formula	space group	case	method	remark	calculated band gap [eV]
MgCdZn2O4	P2/m, no. 10	-	PBEsol	-	0.53
VNbN2	Cmc21, no. 36	-	PBEsol	-	0.00
Fe2ZrSi2 (100) surface	I4/mmm, no. 139	3.8 Å thick film	PBEsol	doubtful	0.00
Cs2PdPt2Se4	Fmmm	(110) surface, 11.4 Å film	rVV10	-	0.00